| Crystal | Space group | Case | Theory | Remark | Result |
|---|---|---|---|---|---|
| orthorhombic Nb₂B₃ | Cmcm | orientation-averaged, single crystal, diffuse surface scattering (p = 0) | RPBE + a Boltzmann size-effect model | not checked against measurements; its bulk resistivity comes from a calculation that missed its lab check | resistivity of a 5 nm wide square wire at 295 K 35.7 uOhm cm; resistivity of a 10 nm wide square wire at 295 K 24.1 uOhm cm; resistivity of a 20 nm wide square wire at 295 K 18.2 uOhm cm; resistivity of a 50 nm wide square wire at 295 K 14.8 uOhm cm |
| shorted thin-film capacitor of wurtzite-structured ZnO(0001) with O-terminated RuO₂(101) as top and bottom electrodes | - | 8 cation planes thick, rutile RuO2 strained to fit the film, abrupt single-domain model, planes counted from the interface that the polarization points away from | r2SCAN+rVV10 | not checked against measurements | average atoms-in-molecules (AIM) charge per cation in cation layer 7 1.27 e; average atoms-in-molecules (AIM) charge per cation in cation layer 8 1.25 e |
| a-Al₂O₃ with a surface OH coverage of 7.2 per nm² | - | reaction InMe3 → InMe2* + Me* (InMe3 = trimethylindium), 1.11 nm² periodic slab model | ωB97M-V//r2SCAN+rVV10 | not checked against measurements; one patch of a glass that a learned potential made; the slab has a lower form | adsorbed-product state energy with respect to the isolated reactants (with annealing of the surface) -1.54 eV |
| clean rhodium (111) surface | - | H2 adsorbed, A = 0.99 nm², P = 10 Pa | transition-state theory on r2SCAN+rVV10 | r2SCAN+rVV10's magnetism here may be an artefact; the adsorbed molecule has a nearly broken bond | log10 θeq of the intact molecule at 250 °C, neglecting reactions -3.1 |